Simulation summary

| Compound | Case | Method | Remark | IR intensity per cell summed over both in-plane directions [km/mol] |
|---|---|---|---|---|
| low-cristobalite SiO₂(101) (single-silanol coverage: 4.9 nm⁻²) | band of the Si-O stretch of OH bonded to Hf and Si (mixed with the C-C stretch of CH3 bonded to C; one mode per cell) at the reacting site after the step O-H* + Hf(OiPr)4 → O-Hf(OiPr)3* + iPrOH, simulation cell of 1.6 nm² | DFT-PBEsol | not checked against measurements; another conformer than in r2SCAN+rVV10; the product may have lower forms; rough, from few k-points | 130 |